Calculations on Ni at the Fe position in rhombohedral ferric oxide (R-3c, #167) (25% Ni-doped) with r2SCAN+rVV10 yield an electronic density of states near the Fermi level (within about 0.4 eV) of 0.423 states/eV per atom, a spin polarisation in the vicinity of the Fermi level of -71.61 %, a net μ_spin per cell of 5.998 μB and a largest on-site spin moment of 1.528 μB. With PBEsol, we obtain for orthorhombic Y3SeS2 (Immm, #71) an electronic density of states near the Fermi level (within about 0.4 eV) of 0.438 states/eV per atom, an unscreened plasma energy averaged over polarisation directions of 5.840 eV, a ρ0λ averaged over transport directions of 12.04 10⁻¹⁶ Ω m² and a mixing energy relative to YS and YSe in the Fm-3m structure of 8.866 meV per atom. Calculations on a neutral interstitial Cu atom in trigonal SnGe (P3m1, #156) (24-atom host supercell) with LDA yield an electronic density of states near the Fermi level (within about 0.4 eV) of 0.127 states/eV per atom. With PBE, we obtain for orthorhombic W3Si2Ge4 (Fmm2, #42) an electronic density of states near the Fermi level (within about 0.4 eV) of 0.232 states/eV per atom and a mixing energy relative to WSi2 and WGe2 in the I4/mmm structure of 23.78 meV per atom. Calculations on a neutral Nb interstitial in β-diniobium nitride (P-31m, #162) (27-atom host supercell) with LDA yield an electronic density of states near the Fermi level (within about 0.4 eV) of 0.501 states/eV per atom. Calculations on a substitutional Cr impurity in bcc iron (1-in-32 replacement) with PBE (remark: doubtful) yield an electronic density of states near the Fermi level (within about 0.4 eV) of 0.863 states/eV per atom, a spin polarisation in the vicinity of the Fermi level of 22.22 %, a net μ_spin per cell of 67.34 μB and a largest on-site spin moment of 2.428 μB. Calculations on Au at the Pt position (6-fold site) in jacutingaite (Pt2HgSe3) (12.5% Au-doped) with PBE yield an electronic density of states near the Fermi level (within about 0.4 eV) of 0.223 states/eV per atom. Calculations on Pt at the Fe position in orthorhombic VFeB2 (Amm2, #38) (1-in-7 replacement) with PBE yield an electronic density of states near the Fermi level (within about 0.4 eV) of 0.579 states/eV per atom, a spin polarisation in the vicinity of the Fermi level of -9.25 %, a net μ_spin per cell of 10.64 μB and a largest on-site spin moment of 1.688 μB. Calculations on trigonal NbW2MoS8 (P3m1, #156) with rVV10 (remark: doubtful) yield an electronic density of states near the Fermi level (within about 0.4 eV) of 0.188 states/eV per atom. Calculations on a neutral W interstitial in monoclinic WTiMo2Te8 (Cm, #8) (24-atom host supercell) with r2SCAN yield an electronic density of states near the Fermi level (within about 0.4 eV) of 0.236 states/eV per atom. Calculations on Zn at the Al position in monoclinic Mg2AlIn (P2/m, #10) (1-in-8 replacement) with PBE yield an electronic density of states near the Fermi level (within about 0.4 eV) of 0.365 states/eV per atom. With r2SCAN, we obtain for a neutral Hf-on-Ti antisite in HfTiN (Pmn21) (24-atom cell) an electronic density of states near the Fermi level (within about 0.4 eV) of 0.437 states/eV per atom. With PBE, we obtain for a neutral In vacancy (4-fold site) in cubic In3Te4 (Fd-3m, #227) (28-atom host supercell) (remark: doubtful) an electronic density of states near the Fermi level (within about 0.4 eV) of 0.159 states/eV per atom. With LDA, we obtain for Hg at the In position (next to 1 P and 3 Sb) in trigonal In2PSb (P3m1, #156) (1-in-18 replacement) an electronic density of states near the Fermi level (within about 0.4 eV) of 0.110 states/eV per atom. With PBEsol, we obtain for Ir at the Rh position in B2 iron rhodium (Pm-3m, #221) (1-in-16 replacement) an electronic density of states near the Fermi level (within about 0.4 eV) of 1.106 states/eV per atom, a spin polarisation in the vicinity of the Fermi level of -58.27 %, a net μ_spin per cell of 66.93 μB and a largest on-site spin moment of 3.128 μB. Calculations on Se at the N position (site 1 of 6) in trigonal Hf2TiNb3N6 (P3m1, #156) (1-in-24 replacement) with PBE yield an electronic density of states near the Fermi level (within about 0.4 eV) of 0.339 states/eV per atom. With PBE, we obtain for Ga at the Al position in tetragonal ruthenium aluminide (P4/mmm, #123) (biaxial ε∥ = +3% on (001), 25% Ga) an electronic density of states near the Fermi level (within about 0.4 eV) of 0.789 states/eV per atom. With PBEsol, we obtain for trigonal Ga6N5P (P3m1, #156) an electronic density of states near the Fermi level (within about 0.4 eV) of 0.055 states/eV per atom. Calculations on a neutral S vacancy (next to 2 Sn and 1 Ti) in TiSn3S4Se4 (C2/m) (24-atom cell) with PBEsol yield an electronic density of states near the Fermi level (within about 0.4 eV) of 0.222 states/eV per atom. Calculations on α-gold monoselenide with rVV10 yield an electronic density of states near the Fermi level (within about 0.4 eV) of 0.196 states/eV per atom. Calculations on Sb at the Si position in orthorhombic TiTaSi2 (Immm, #71) (+1% biaxial strain in the (010) plane (indexed on the ordered cell), 1 in 16) with PBE yield an electronic density of states near the Fermi level (within about 0.4 eV) of 0.525 states/eV per atom. With PBE, we obtain for a neutral Co antisite on the Ni site in tetragonal nickel cobalt sulfide (I41/amd, #141) (28-atom host supercell) an electronic density of states near the Fermi level (within about 0.4 eV) of 0.596 states/eV per atom. With PBEsol, we obtain for a neutral Ga vacancy (next to 9 Al and 3 Ga) in monoclinic GaAl (Pm, #6) (32-atom host supercell) an electronic density of states near the Fermi level (within about 0.4 eV) of 0.375 states/eV per atom. Calculations on orthorhombic PtAgCuZn (Pmm2, #25) with PBEsol yield an electronic density of states near the Fermi level (within about 0.4 eV) of 0.316 states/eV per atom.